* Y-Au-Zn compound Y$_{2}$AuZn$_{7}$ (C222, no. 21), indium on the zinc site (site 2 of 5), 1 in 21: HSE06 energy of substitution -0.19 eV
* osmium ruthenium phosphide (OsRuP$_{4}$) (P2/m, no. 10), cobalt on the ruthenium site, 1 in 8: rMS-RPBEl (remark: doubtful: it includes the strain energy of another functional's geometry) energy of substitution 0.65 eV
* RbKAu2S2 (Amm2), As substituting for S (6-fold site), 1 in 8: r2SCAN+D3(BJ) energy of substitution 1.77 eV
* Y$_{6}$SbP$_{2}$S$_{3}$ (P-1, no. 2), chlorine on the sulfur site (site 2 of 2), 1 in 9: PBEsol energy of substitution 1.09 eV